Computed values

Crystal  Case  Functional  Remark  Lower limit of log10 of the uptake rate on Cu(111) over that on hydroxylated Si3N4 (150 °C)  Lower limit of log10 of the uptake rate on Cu(111) over that on hydroxylated Si3N4 (250 °C)  Lower limit of log10 of the uptake rate on Cu(111) over that on hydroxylated Si3N4 (350 °C)  Upper limit of log10 of the uptake rate on Cu(111) over that on hydroxylated Si3N4 (150 °C)  Upper limit of log10 of the uptake rate on Cu(111) over that on hydroxylated Si3N4 (250 °C)  Upper limit of log10 of the uptake rate on Cu(111) over that on hydroxylated Si3N4 (350 °C)
bare Cu(111) versus β-Si3N4(0001) with 6.0 OH and 6.0 NH per nm²  initial uptake of HfCl4 after the inhibitor (dimethylamino)trimethylsilane (100 Pa; a full layer wherever it stays), precursor at 10 Pa  transition-state theory on r2SCAN+rVV10 (no better than guessing on published processes)  this method missed its lab check on sticking probabilities; first steps on ideal surfaces, not a film's selectivity; the limits are for a further step that takes 1 s or no time; the slab has a lower form; this approach missed its lab check on selectivity; uptake on hydroxylated Si3N4 is rough  12.3  7.8  4.8  15.3  13.3  12.0